Computed values

In3Pt12Mn in Im-3m; r2SCAN, with independent particles; film extinction coefficient at 248 nm 1.89; film refractive index at 248 nm 1.69
MoBiSbO6 in C2; r2SCAN with the gap of HSE06, with independent particles; film extinction coefficient at 248 nm 0.54; film refractive index at 248 nm 3.02
Ni2YGe2 in I4/mmm; r2SCAN, with independent particles; film extinction coefficient at 248 nm 1.95; film refractive index at 248 nm 2.38
Ga2Pd3Sr in P6/mmm; r2SCAN, with independent particles; film extinction coefficient at 248 nm 1.62; film refractive index at 248 nm 1.64
CaRuO4 in Pbcn; r2SCAN with the gap of HSE06, with independent particles; film extinction coefficient at 248 nm 1.33; film refractive index at 248 nm 2.24
UPu6O12 in R-3; r2SCAN, with independent particles; film extinction coefficient at 248 nm 0.59; film refractive index at 248 nm 2.47
SnBa2 in Pnma; r2SCAN with the gap of HSE06, with independent particles; film extinction coefficient at 248 nm 1.72; film refractive index at 248 nm 1.07
Fe2O9S2 in Cmce; r2SCAN+U with the gap of HSE06, with independent particles; film extinction coefficient at 248 nm 0.82; film refractive index at 248 nm 2.27
Bi2Mg in C2/m; r2SCAN+rVV10, with independent particles; film extinction coefficient at 248 nm 2.54; film refractive index at 248 nm 1.10
chalcopyrite silver indium ditelluride; r2SCAN+rVV10 with the gap of HSE06, with independent particles; film extinction coefficient at 248 nm 2.06; film refractive index at 248 nm 2.75
Ru2Ni5 in C2/c; r2SCAN, with independent particles; film extinction coefficient at 248 nm 2.47; film refractive index at 248 nm 1.10
Sr2MnO4 in I4/mmm; r2SCAN with the gap of HSE06, with independent particles; film extinction coefficient at 248 nm 1.12; film refractive index at 248 nm 2.24
Bi16Se3 in R-3m; r2SCAN+rVV10, with independent particles; film extinction coefficient at 248 nm 2.02; film refractive index at 248 nm 0.92
RuBiO4 in C2/c; r2SCAN with the gap of HSE06, with independent particles; film extinction coefficient at 248 nm 1.01; film refractive index at 248 nm 2.14
Zn3Ni2Ca in P6/mmm; r2SCAN, with independent particles; film extinction coefficient at 248 nm 1.77; film refractive index at 248 nm 1.21
inverse perovskite Ba3PbO in Pm-3m; r2SCAN+rVV10, with independent particles; film extinction coefficient at 248 nm 1.85; film refractive index at 248 nm 1.19
Zn3K2S4 in P2/c; r2SCAN with the gap of HSE06, with independent particles; film extinction coefficient at 248 nm 0.31; film refractive index at 248 nm 2.84
FeZr6Te2 in P-62m; r2SCAN, with independent particles; film extinction coefficient at 248 nm 2.27; film refractive index at 248 nm 1.89
MoFeSr3O7 in I4mm; r2SCAN+U with the gap of HSE06, with independent particles; film extinction coefficient at 248 nm 1.08; film refractive index at 248 nm 1.99
NiMgTe2 in P-3m1; r2SCAN with the gap of HSE06, with independent particles; film extinction coefficient at 248 nm 1.78; film refractive index at 248 nm 3.01
In3Ir2Ti3 in P-62m; r2SCAN, with independent particles; film extinction coefficient at 248 nm 3.11; film refractive index at 248 nm 1.77